Computed values

DFT (r2SCAN) predicts that Co3Cd2 in P4/mmm has a calculated density of 9.082 g/cc, a mean distance to the closest neighbouring atom of 2.667 Å, an a of 2.878 Å, a c-axis length of 17.74 Å and an average Cd-site bond length (8 nearest neighbors) of 2.779 Å. DFT (r2SCAN) gives Pd5Ag4 in C2/m a calculated density of 11.15 g/cc, a mean distance to the closest neighbouring atom of 2.804 Å, an a of 8.892 Å, a unit-cell parameter b of 4.009 Å, a c-axis length of 8.459 Å and a β (conventional cell) of 107.9 °. r2SCAN+rVV10 predicts that In4Al2N5P in P3m1 has a calculated density of 5.658 g/cc, a mean distance to the closest neighbouring atom of 2.064 Å, an a of 3.467 Å, a c-axis length of 17.32 Å and a mean first-shell distance ⟨R⟩ for the P site of 2.422 Å. DFT-PBEsol gives V5Ni in P63/mmc a calculated density of 6.767 g/cc, a mean distance to the closest neighbouring atom of 2.475 Å, an a of 4.732 Å, a c-axis length of 7.932 Å and a mean first-shell distance ⟨R⟩ for the V site of 2.705 Å. DFT-PBEsol predicts that FeCoAl2 in I41/amd has a calculated density of 6.166 g/cc, a mean distance to the closest neighbouring atom of 2.450 Å, an a of 5.660 Å and a c-axis length of 11.35 Å. hybrid DFT (HSE06) predicts that cubic perovskite caesium magnesium fluoride (initial symmetry P4/mbm) has a calculated density of 4.766 g/cc, a mean distance to the closest neighbouring atom of 2.280 Å, an a of 4.210 Å and a shortest interatomic distance involving Mg of 2.105 Å. DFT (r2SCAN) gives Sr3Li2Zn2As4 in P-3m1 a calculated density of 4.617 g/cc, a mean distance to the closest neighbouring atom of 2.723 Å, an a of 4.355 Å, a c-axis length of 15.49 Å and an average Li-site bond length (3 nearest neighbors) of 2.514 Å. DFT-PBEsol gives ZrTaFe2Ir2Ga2 in P-4m2 a calculated density of 13.17 g/cc, a mean distance to the closest neighbouring atom of 2.629 Å, an a of 4.228 Å, a c-axis length of 6.404 Å and an average Ta-site bond length (8 nearest neighbors) of 2.614 Å. Experiment gives HBr (cubic, Fm-3m) a density of 2.78 g/cm³ (100 K). r2SCAN+D3(BJ) predicts that HBr in I4mm has a calculated density of 2.851 g/cc, a mean distance to the closest neighbouring atom of 1.426 Å, a c-axis length of 5.535 Å and a shortest interatomic distance involving H of 1.426 Å. DFT-PBEsol gives CeIrCoSi2 in C2 a calculated density of 9.488 g/cc, a mean distance to the closest neighbouring atom of 2.446 Å, an a of 5.650 Å, a unit-cell parameter b of 16.85 Å, a c-axis length of 5.686 Å and a β (conventional cell) of 119.8 °. DFT-PBEsol gives Ag2TiGaO4 in C2/m a calculated density of 6.841 g/cc, a mean distance to the closest neighbouring atom of 2.030 Å, an a of 5.134 Å, a unit-cell parameter b of 2.962 Å, a c-axis length of 12.68 Å and a β (conventional cell) of 90.07 °. DFT (r2SCAN) gives ZrCu4Cd in F-43m a calculated density of 8.867 g/cc, a mean distance to the closest neighbouring atom of 2.615 Å, an a of 7.000 Å and an average Cd-site bond length (16 nearest neighbors) of 2.934 Å. DFT (r2SCAN) gives ordered In0.75Al0.25P0.5Sb0.5 in P3m1 a calculated density of 4.881 g/cc, a mean distance to the closest neighbouring atom of 2.590 Å, an a of 4.310 Å, a c-axis length of 14.31 Å and an average P-site bond length (4 nearest neighbors) of 2.560 Å. DFT (r2SCAN) predicts that Ag3Ba2SrAsSb2 in Amm2 has a calculated density of 6.473 g/cc, a mean distance to the closest neighbouring atom of 3.046 Å, an a of 4.856 Å, a unit-cell parameter b of 13.51 Å, a c-axis length of 7.856 Å and an average Ag-site bond length (12 nearest neighbors) of 3.394 Å. DFT (r2SCAN) predicts that VCr2InB4 in Pmmm has a calculated density of 6.775 g/cc, a mean distance to the closest neighbouring atom of 2.006 Å, an a of 2.939 Å, a unit-cell parameter b of 2.960 Å, a c-axis length of 8.816 Å and an average In-site bond length (2 nearest neighbors) of 2.600 Å. DFT-PBEsol gives Rb2CrCl2Br2 in I4/mmm ((110)-layered antiferromagnetic order) a calculated density of 3.665 g/cc and a mean distance to the closest neighbouring atom of 2.758 Å.